First-principles data

- ordered Ge0.2Si0.8 (space group I-4m2), neutral Va_{Si} (site 1 of 5), 50-atom cell, Si-rich: DFT-LDA (remark: doubtful: it includes the strain energy of another functional's geometry) defect formation enthalpy ΔHf 3.57 eV
- In4S3Se3 (space group Cm), neutral In vacancy (site 1 of 4), 30-atom cell, from the pure elements: PET-OMat-S (machine-learned potential) defect formation enthalpy ΔHf 3.38 eV
- Mg3RhCu2 (space group P-3m1), neutral Mg-on-Cu antisite, 36-atom cell, from the pure elements: SOGGA (remark: doubtful: it includes the strain energy of another functional's geometry) defect formation enthalpy ΔHf 0.24 eV
- Ba8RhPtAg2 (space group P2/m), neutral Va_{Ag}, 24-atom cell, from the pure elements: r²SCAN+SOC (remark: doubtful: it includes the strain energy of another functional's geometry) defect formation enthalpy ΔHf 0.31 eV
- YSc4 (space group C2/m), neutral Va_{Sc}, 30-atom cell, Y-rich: r²SCAN+D3(BJ) defect formation enthalpy ΔHf 1.79 eV
- V2Pd (space group Fd-3m), neutral Va_{Pd}, 24-atom cell, V-rich: SevenNet-0 (machine-learned potential) defect formation enthalpy ΔHf 2.29 eV
- Hg3ZnSe2Te2 (space group Pm), neutral Hg vacancy (site 2 of 3), 32-atom cell, from the pure elements: DFT-LDA defect formation enthalpy ΔHf 0.82 eV
- Nb2Ga3Al3 (space group P-4m2), neutral Ga-on-Al antisite (next to 4 Al, 4 Ga and 4 Nb), 32-atom cell, from the pure elements: rSCAN (remark: doubtful: it includes the strain energy of another functional's geometry) defect formation enthalpy ΔHf 0.29 eV
- NbW3S6Se2 (space group P-6m2), neutral Se vacancy, 36-atom cell, from the pure elements: r²SCAN+rVV10 defect formation enthalpy ΔHf 2.17 eV
- Rb3PtO4 (space group I4/mmm), neutral Rb vacancy (4-fold site), 32-atom cell, from the pure elements: HSE06 hybrid DFT (remark: doubtful: it includes the strain energy of another functional's geometry) defect formation enthalpy ΔHf 3.11 eV
- Hf3NbV8 (space group Cm), neutral V vacancy (site 2 of 4), 36-atom cell, from the pure elements: BEEF-vdW (remark: doubtful: it includes the strain energy of another functional's geometry) defect formation enthalpy ΔHf 1.93 eV
- AgZn4 (space group I4/mmm), neutral Zn vacancy (next to 12 Zn), 25-atom cell, Ag-rich: r2SCAN meta-GGA (remark: doubtful) defect formation enthalpy ΔHf 0.36 eV
- Pb6SSe2Te3 (space group P3m1), neutral Se_{Te} (site 1 of 3), 36-atom cell, from the pure elements: HSE06 hybrid DFT (remark: doubtful: it includes the strain energy of another functional's geometry) defect formation enthalpy ΔHf -0.23 eV
- LaAu6 (space group C2/c), neutral Va_{La}, 28-atom cell, Au-rich: HSE06 hybrid DFT (remark: doubtful: it includes the strain energy of another functional's geometry) defect formation enthalpy ΔHf 1.09 eV
- NiIn2Te4 (space group I-4), neutral Te-on-In antisite (site 1 of 2), 35-atom cell, from the pure elements: HSE06 hybrid DFT (remark: doubtful: it includes the strain energy of another functional's geometry) defect formation enthalpy ΔHf 1.21 eV
- ordered CdS0.8Se0.2 (space group I-4), neutral Va_{S}, 30-atom cell, from the pure elements: DFT (PBEsol) defect formation enthalpy ΔHf 2.73 eV
- ordered BaMg0.75Zn0.25 (space group P4/mmm), neutral Zn_{Mg} (next to 8 Ba and 6 Mg), 32-atom cell, from the pure elements: DFT (PBEsol) defect formation enthalpy ΔHf -0.04 eV
- TaNb2W5 (space group I4/mmm), neutral W vacancy (next to 4 Nb, 2 Ta and 2 W), 32-atom cell, from the pure elements: r2SCAN meta-GGA defect formation enthalpy ΔHf 3.55 eV
- Cd7ZnS7Te (space group R3m), neutral Cd vacancy (site 6 of 7), 48-atom cell, from the pure elements: HSE06 hybrid DFT (remark: doubtful: it includes the strain energy of another functional's geometry) defect formation enthalpy ΔHf 4.70 eV
- Mo2CSi (space group P-6m2), neutral Va_{Si}, 36-atom cell, from the pure elements: DFT (PBEsol) defect formation enthalpy ΔHf 1.87 eV
- Sr2AlGeAs (space group P-1), neutral Va_{Sr} (8-fold site), 30-atom cell, from the pure elements: r2SCAN meta-GGA defect formation enthalpy ΔHf 3.73 eV
- ScPd6Sn2 (space group P-62m), neutral Sc_{Pd} (13-fold site), 27-atom cell, from the pure elements: DFT (PBEsol) defect formation enthalpy ΔHf -0.33 eV
- Hf8C3N3S2 (space group P-3m1), neutral Va_{C} (site 2 of 2), 48-atom cell, from the pure elements: r²SCAN+D3(BJ) defect formation enthalpy ΔHf 2.47 eV
- Cd4Zn3S5Te2 (space group R3m), neutral Cu_{i}, 42-atom cell, from the pure elements: DFT (PBEsol) defect formation enthalpy ΔHf 1.64 eV
- InGa2P3 (space group C2), neutral Va_{Ga} (site 1 of 2), 36-atom cell, from the pure elements: PET-OMat-S (machine-learned potential) defect formation enthalpy ΔHf 4.19 eV
- TiAl7 (space group P2/m), neutral Al_{Ti}, 32-atom cell, Ti-rich: HSE06 hybrid DFT (remark: doubtful: it includes the strain energy of another functional's geometry) defect formation enthalpy ΔHf 1.02 eV
- La2Zn2In (space group P4/mbm), neutral La_{In}, 30-atom cell, from the pure elements: HSE06 hybrid DFT (remark: doubtful: it includes the strain energy of another functional's geometry) defect formation enthalpy ΔHf 1.67 eV
- BaCu2GeS4 (space group P3121), neutral Va_{S} (site 2 of 2), 24-atom cell, from the pure elements: r2SCAN meta-GGA defect formation enthalpy ΔHf 2.09 eV
- HfSn2Se6 (space group P-3m1), neutral Se_{Sn}, 36-atom cell, from the pure elements: PET-OMat-S+D3(BJ) (machine-learned potential) defect formation enthalpy ΔHf 1.61 eV
- CaLu2Po4 (space group P2/m), neutral Va_{Lu} (site 2 of 2), 28-atom cell, from the pure elements: AM05 (remark: doubtful: it includes the strain energy of another functional's geometry) defect formation enthalpy ΔHf 3.73 eV
- Mg4Pt5Sn6 (space group Cm), neutral Va_{Mg} (site 4 of 4), 45-atom cell, from the pure elements: DFT (PBEsol) defect formation enthalpy ΔHf 2.37 eV
- Yb5Ag3 (space group Fmmm), neutral N_{i}, 32-atom cell, Yb-rich: r2SCAN meta-GGA (remark: doubtful: it includes the strain energy of another functional's geometry) defect formation enthalpy ΔHf -2.48 eV